Computed values

C12H8O4 (space group P-1, #2) by r2SCAN meta-GGA → r2SCAN-calculated gap in the absence of spin-orbit effects 2.29 eV
Y2AuZn7 (space group P-4m2, #115) by r2SCAN meta-GGA → abs. cross section per particle volume (small sphere in water, 400–700 nm) 28 μm²/μm³, abs. cross section per particle volume (small sphere in water, 700–1350 nm) 3.1 μm²/μm³
Na3ScNp2S6 (space group C2/m, #12) by r2SCAN meta-GGA → effective density of states for holes at T = 300 K 5.6e+19 cm^-3, VB1–VB2 splitting in the spin channel of the VBM 0.00 eV, depth of the opposite-spin valence-band top below the VBM 2.11 eV
LuMn2 (space group Cmcm, #63) by r2SCAN meta-GGA → principal EFG component Vzz at the Lu site -3.81 ×10²¹ V/m², asymmetry parameter η of the Lu EFG tensor 0.03, unsigned quadrupole coupling constant (QCC) of Lu 322 MHz, highest-frequency Lu NQR line 68.9 MHz
TaV2Co5 (space group I4/mmm) by r2SCAN meta-GGA → abs. cross section per particle volume (small sphere in water, 400–700 nm) 8.4 μm²/μm³, abs. cross section per particle volume (small sphere in water, 700–1350 nm) 3.3 μm²/μm³
ScMg3 (space group Fm-3m) by r2SCAN meta-GGA → ε′(633 nm) -11, ε2 at 633 nm 18
Sr2Au3Zn4Bi (space group P-4m2, #115) by r2SCAN meta-GGA → Bi 6p orbital occupancy per atom 4.3, centroid of the occupied Bi 6p PDOS (EF = 0) -3.23 eV
alpha-KNO3 by r2SCAN meta-GGA → effective mass of electrons along the crystallographic a axis 2.1 m_e, me* along b 2.2 m_e, electron effective mass along c 2.5 m_e